Computed values

| compound | method | remark | work of separation W_sep [J m⁻²] | work of adhesion (capped at twice the metal surface energy) [J m⁻²] | angle of contact [°] |
|---|---|---|---|---|---|
| InTaO4(010) (wolframite structure) with a Ni(111) overlayer | r2SCAN+rVV10 | this method failed a lab check: a work of adhesion's change between two substrates | 1.72 | 1.72 | 108 |